Calculated properties

At the HSE level, interstitial Y in diamond cubic Si (space group Fd-3m) (in its lowest form at each charge) shows a (+3/+2) charge transition level above the VBM at -1.5% hydrostatic volume change of 0.233 eV, a (+3/+2) charge transition level above the VBM at +1.5% hydrostatic volume change of 0.276 eV, a charge transition level ε(+3/+2) relative to the VBM at -2% biaxial strain in the (001) plane, most favorable defect orientation of 0.082 eV, a charge transition level ε(+3/+2) relative to the VBM at +2% biaxial strain in the (001) plane, most favorable defect orientation of 0.061 eV, a defect level E(+3/+2) − Ev in the most stable orientation, uniaxially stressed along [110] to -1% strain of 0.165 eV and a defect level E(+3/+2) − Ev in the most stable orientation, uniaxially stressed along [110] to +1% strain of 0.215 eV.

According to HSE06 on r2SCAN geometries, a Ga atom (bonded to 4 O; 2.87 Å from the defect) at interstitial H (charge -1; as H on metal; nearest metals In at 1.7 Å, Ga at 1.9 Å, Ga at 2.9 Å, In at 3.4 Å and In at 3.5 Å) in amorphous InGaZnO4 (a-InGaZnO4) (remark: such values missed their lab check; a learned potential made the glass; usually not the lowest form at this charge) has a C_Q(⁷¹Ga) of 19.3 MHz.

According to r2SCAN with semicore states, an O atom (bonded to 4 In at 2.14 to 2.21 Å) in a-InGaZnO (In:Ga:Zn = 2:1:1) (defect-free, melt-quenched sample 5) (remark: such values missed their lab check; a learned potential made the glass) has a NQCC C_Q for ¹⁷O of 1.72 MHz.

At the transition-state theory on rev-vdW-DF2//r2SCAN+rVV10 level, the reaction [C2H5O]* + Ru(EtCp)2 → EtCp* + [C2H5O]Ru(EtCp) (Ru(EtCp)2 = bis(ethylcyclopentadienyl)ruthenium) at a full inhibitor layer of ethanol (bound by EtOH → C2H5O* + ½ H2; 6.7 per nm²), less one molecule per cell, on clean tungsten (110) surface (at a gas pressure of 10 Pa, in a 1.48 nm² simulation cell) (remark: not checked against measurements; an inhibitor lifts off the surface, over an unknown barrier; from a constrained structure, not a true saddle; includes a rearrangement of the surface; the reference layer relaxed to a lower form; the top may be a constrained point on the way into the layer; with estimated vibrations) shows a log10 of the surface reaction rate constant relative to the adsorbed state, k in s⁻¹, T = 250 °C of -15.3.

At the rev-vdW-DF2 on r2SCAN+rVV10 geometries level, one Ga atom on free-standing pristine monolayer 1T-HfSe2 (remark: the same calculation in r2SCAN+rVV10 missed its lab check) shows an E_sheet + E_free atom − E_sheet+atom at the most stable site of 2.25 eV.

At the r2SCAN+rVV10 level, tetragonal (P42/nmc) HfO2 (clamped to the polar phase's (111) plane at -1% biaxial strain, in its own lowest orientation) shows a Born effective charge Z* of Hf (average) of 5.28 e and a Born effective charge Z* of O (average) of -2.64 e.

According to detailed balance with unit sticking on rev-vdW-DF2, MoO2Br2/β-Mo2N(001) (mixed Mo/N termination) (remark: this method missed its lab check on binding energies) has a base-10 logarithm of the desorption rate constant in s⁻¹ at 200 °C of -39.1, a base-10 logarithm of the desorption rate constant in s⁻¹ at 300 °C of -29.0 and a base-10 logarithm of the desorption rate constant in s⁻¹ at 400 °C of -22.0.

At the LAK on r2SCAN geometries level, a Ga atom (bonded to 4 O at 1.83 to 1.85 Å) in amorphous In-Ga-Zn oxide (In:Ga:Zn = 1:3:2) (defect-free, quenched sample 3) (remark: such values missed their lab check; a learned potential made the glass) shows a C_Q(⁷¹Ga) of 15.8 MHz.

According to r2SCAN molecular dynamics, the O PKA in MgO (magnesium oxide) (space group Fm-3m, #225) (single 67.5 eV recoil event, 6 Mg nearest neighbours, 184-atom supercell at 0 K, initial velocity ~3° from [111] and 53° from the vector to one of those neighbours, aimed to miss the Mg atom 3.6 Å ahead by 0.2 Å) has an instantaneous KE of the primary recoil (t = 28.15 fs) of 1.65 eV, an instantaneous KE of the primary recoil (t = 41.48 fs) of 0.94 eV, an instantaneous KE of the primary recoil (t = 63.78 fs) of 0.05 eV, an instantaneous KE of the primary recoil (t = 93.21 fs) of 0.64 eV, an instantaneous KE of the primary recoil (t = 138.66 fs) of 0.00 eV and an instantaneous KE of the primary recoil (t = 208.02 fs) of 0.15 eV.

According to ωB97M-V/SMD//B3LYP-D4 with no outer waters, [Bi(C3H4N2)(OH)(H2O)4]2+ (solvent: water) (pentagonal pyramidal, singlet, ligand bound by 1 ring N, protonated at ring N; ligand, in any protonation state: pyrazole) has a WBI(Bi–N_ring) of 0.39, a Wiberg index for the bismuth–hydroxide bond of 0.73, a lowest Bi–H2O bond order (Wiberg) of 0.19 and a largest Bi–water Wiberg bond order of 0.23.

At the a collision-limit estimate on PBE0-D3(BJ) level, the gas-phase reaction Ba(iPrCp)2 → Ba(iPrCp) + iPrCp (remark: not checked against measurements) shows a log10 of an upper bound on the high-pressure rate constant in s⁻¹ at 200 °C of -18.9, a log10 of an upper bound on the high-pressure rate constant in s⁻¹ at 300 °C of -11.9 and a log10 of an upper bound on the high-pressure rate constant in s⁻¹ at 400 °C of -7.0.

According to DD-PBE0 on HSE06 geometries, the Fe–vacancy complex (Fe_Ga–Va_N) in wurtzite gallium nitride (space group P6_3mc, #186) (charge +1, spin 5/2, about Cs symmetry, nucleus: Ga with 4 N at 1.94 to 1.95 Å, 3.2 Å from the atom with the most spin) (remark: the isotropic part lacks core polarization) has an A_iso(⁶⁹Ga) of 13.5 MHz and a ⁶⁹Ga anisotropic hyperfine parameter b (A∥ = a + 2b) of 1.34 MHz.

At the r2SCAN+rVV10 level, Sr-doped polar orthorhombic Hf0.5Zr0.5O2 (Pca2₁) with Sr on 3.12% of cation sites and charge-compensating vacancies on 1.56% of O sites ((111) film, +1% epitaxial strain, one Zr16Hf15SrO63 SQS supercell) shows a volume per cation site of 34.15 Å³, an average polar anion displacement relative to the fluorite structure of 0.272 angstrom and a mean of the two in-plane normal stresses (positive in tension) of 3.4 GPa.

At the rev-vdW-DF2 level, Zn in place of one Si atom in the top plane of the Si-terminated hexagonal MoSi2(10-11) surface shows a h_Zn above the clean-surface top atomic plane of 0.22 angstrom, a Δr(Zn) relative to the lattice site of 0.25 angstrom, a closest zinc–silicon contact distance of 2.61 angstrom, a closest zinc–molybdenum contact distance of 2.78 angstrom, a q_Bader(Zn) of 0.13 e and a maximum relaxation distance of any host atom of 0.16 angstrom.

At the HSE level, Zn in an interstitial position (Zn_i) in hexagonal indium nitride shows a d_min(Zn–N), q = +2 of 2.03 angstrom.

At the LDA level, a parallel bilayer of InSe in AbbA AbbA stacking (under a vertical pressure of 2 GPa, sites lettered from the bottom, anions in capitals) (remark: not checked against measurements) shows an energy (enthalpy) relative to AbbA BccB stacking of 215.04 meV per unit cell and an interlayer separation measured between the facing planes of atoms of 3.396 angstrom.